With strained cells' stresses (r2SCAN), we obtain for monoclinic CsInSb2As2 (C2, no. 5) (temperature: 600, bands: hse06, carriers: electrons, doping: 19) a longitudinal modulus, as AMSET was given it of 33 GPa.

Calculations on the (110) surface of cubic Pb2Si3O6(TeO3)2 (P213, no. 198) with r²SCAN yield an ionization potential of 5.97 eV.

Calculations on rhombohedral TiTa3O6 (R-3, no. 148) with r2SCAN+U yield a density of 8.75 g/cm³ and an energy above competing phases of 10 meV/atom.

Calculations on trigonal In7As5S3 (P3m1, no. 156) with Boltzmann equation in r2SCAN+rVV10 (remark: without scattering by electrons; metallic, and in good metals electrons carry most of the heat; the lattice part leaves out scattering by electrons, so may be too high) yield a mean lattice thermal conductivity at 300 K by the Boltzmann equation in r2SCAN of 1.91 W/(m K) and a mean lattice thermal conductivity in r2SCAN with dispersion forces at 300 K in grains of 50 nm of 1.4 W/(m K).